Si3C2Ge (Imm2)
functional: r2SCAN+rVV10
remark: doubtful: it includes the strain energy of another functional's geometry
energy of formation: 0.1 eV per atom

ordered AlP0.25As0.75 (R3m, rhombohedral)
functional: DFT (PBEsol)
volume: 22 Å³ per atom